Computed values

## Ba7SrTi8O24 (I4mm)
the study of doping limits (r2SCAN, against HSE06's band edges) results
n-type doping limit below the conduction-band bottom: -0.93 eV
p-type doping limit above the valence-band top: 0.95 eV